Simulation summary

1. amorphous InGaZnO₄ (a-InGaZnO₄), O atom (of a hydroxyl; neighbours Zn at 1.98 Å (which has 4 O), In at 2.20 Å (6 O), In at 2.46 Å (6 O); H at 0.980 Å; 0.98 Å from the defect) at interstitial H (charge +1; as a hydroxyl; nearest metals Zn at 2.4 Å, In at 2.7 Å, In at 2.9 Å, Zn at 2.9 Å and In at 2.9 Å), smeared by 1 eV, energy axis anchored to the peak position measured for ZnO: r2SCAN with half a core hole (remark: not checked against measurements; a learned potential made the glass; includes a lasting rearrangement of the glass) peak cross-section of the O K-edge absorption (1st of 2 peaks) 1.44 Mb, peak cross-section of the O K-edge absorption (2nd of 2 peaks) 0.46 Mb